Compound	Space group	Theory	Formation energy per atom [eV per atom]
Ga₄Ni₂CoCa	R3̄m	PBEsol	-0.42
Ba2CaB2S6	C2/m	r2SCAN	-1.63